hexagonal BaLaPt8B2 [#191], Vac_Pt⁰ defect (6-fold site), 36-atom host supercell, chemical potentials taken from the elemental phases / r2SCAN / formation energy: 0.5 eV